Computed values

| Crystal | Space group | Case | Functional | Theoretical band-gap energy [eV] | measured |
|---|---|---|---|---|---|
| cubic BeMgK₂F₆ | Fm-3m | - | hybrid DFT (HSE06) | 10.10 | - |
| orthorhombic ZrHfAs₂Br₂ | Pmm2 | - | hybrid DFT (HSE06) | 0.42 | - |
| NaPd2H4 | I41/a | - | DFT (r2SCAN) | 0.00 | - |
| rhombohedral Au₃BaKSb₂ | R-3m | non-spin-polarized | r2SCAN+rVV10 | 0.00 | - |
| orthorhombic SiC | Pbca | start: r²SCAN | GW (G0W0 from r2SCAN) | 3.78 | SiC (6H, P63mc): band gap = 3.0 eV (300 K) |
| monoclinic TcBe₂N₃ | Cm | non-spin-polarized | DFT (r2SCAN) | 0.00 | - |
| rhombohedral HgSrO₂ | R-3 | - | DFT (r2SCAN) | 2.91 | - |
| SnAsTe3 | R3m | - | r2SCAN+rVV10 | 0.00 | - |
| rhombohedral GaAgTl₂F₆ | R-3 | - | hybrid DFT (HSE06) | 4.79 | - |
| monoclinic CrNaH₄ | P2₁/c | - | DFT (r2SCAN) | 1.51 | - |
| rhombohedral AuEu₂As | R-3m | - | DFT (PBE) | 0.00 | - |
| cubic AlMgSc₂ | Fm-3m | - | DFT (r2SCAN) | 0.00 | - |